Calculated properties

| Compound | Symmetry | Case | Method | Remark | Result |
|---|---|---|---|---|---|
| BN | - | struck B lattice atom, hexagonal BN structure, bonded to 3 N, 192-atom cell at 0 K, at r2SCAN+rVV10's lattice, kicked along [-1 0.31 0.69 0.57], 47° from pointing at a bonded neighbour, on a line that passes 0.8 Å from the N atom 4.0 Å ahead, one trajectory after a recoil of 42.8 eV | r2SCAN molecular dynamics | - | potential energy relative to the perfect crystal at 257.78 fs 23.81 eV |
| AlAs | F-43m, #216 | struck Al lattice atom, bonded to 4 As, 144-atom cell at 0 K, kicked along [0.27 -0.77 1], 48° from pointing at a bonded neighbour, on a line that passes 1.0 Å from the Al atom 3.9 Å ahead, one trajectory after a recoil of 10.9 eV | PBEsol on r2SCAN geometries | not checked against measurements | max. PE over trajectory frames (perfect lattice taken as zero) 7.98 eV |
| GaN | P6_3mc, #186 | struck Ga lattice atom, wurtzite structure, bonded to 4 N, 192-atom cell at 0 K, kicked about 3° off [10-10], 59° from pointing at a bonded neighbour, on a line that passes 0.6 Å from the N atom 3.7 Å ahead, one trajectory after a recoil of 51.4 eV | PBEsol on r2SCAN geometries | not checked against measurements | max. PE over trajectory frames (perfect lattice taken as zero) 36.23 eV |
| S2W | - | struck S lattice atom, 2H polytype, bonded to 3 W, 150-atom cell at 0 K, at r2SCAN+rVV10's lattice, kicked along [-1 0.04 0.96 0.42], 4° from pointing at a bonded neighbour, on a line that passes 0.2 Å from the W atom 2.4 Å ahead, one trajectory after a recoil of 17.2 eV | r2SCAN molecular dynamics | - | potential energy relative to the perfect crystal at 39.36 fs 6.29 eV; potential energy relative to the perfect crystal at 58.39 fs 11.25 eV; potential energy relative to the perfect crystal at 87.58 fs 13.73 eV; potential energy relative to the perfect crystal at 135.36 fs 14.59 eV; potential energy relative to the perfect crystal at 196.19 fs 13.27 eV; potential energy relative to the perfect crystal at 297.05 fs 13.27 eV |
| InP | F-43m, #216 | struck In lattice atom, bonded to 4 P, 144-atom cell at 0 K, kicked along [-1 -0.72 0.65], 11° from pointing at a bonded neighbour, on a line that passes 0.5 Å from the P atom 2.5 Å ahead, one trajectory after a recoil of 17.2 eV | r²SCAN | not checked against measurements | max. PE over trajectory frames (perfect lattice taken as zero) 14.00 eV |
| HfO2 | - | struck Hf lattice atom, monoclinic baddeleyite structure, axes a < b < c, β = 99°, bonded to 7 O, 192-atom cell at 0 K, kicked along [-0.66 0.46 -1], 10° from pointing at a bonded neighbour, on a line that passes 0.4 Å from the O atom 2.2 Å ahead, one trajectory after a recoil of 61.6 eV | PBEsol on r2SCAN geometries | not checked against measurements | max. PE over trajectory frames (perfect lattice taken as zero) 42.21 eV |
| AlN | P6_3mc, #186 | struck Al lattice atom, wurtzite structure, bonded to 4 N, 192-atom cell at 0 K, kicked about 3° off [000-1], 69° from pointing at a bonded neighbour, on a line that passes 0.2 Å from the N atom 3.1 Å ahead, one trajectory after a recoil of 106 eV | r²SCAN | not checked against measurements | max. PE over trajectory frames (perfect lattice taken as zero) 72.11 eV |
| Se2W | - | struck Se lattice atom, 2H polytype, bonded to 3 W, 150-atom cell at 0 K, at r2SCAN+rVV10's lattice, kicked about 3° off the line of one of its bonds, towards that neighbour, 3° from pointing at a bonded neighbour, 46° from the c axis, on a line that passes 0.1 Å from the W atom 2.5 Å ahead, one trajectory after a recoil of 35.7 eV | HSE06 on r2SCAN geometries | not checked against measurements | max. PE over trajectory frames (perfect lattice taken as zero) 28.43 eV |